1. C9H19B10N (No. 2): HSE06 calculated E_gap 5.11 eV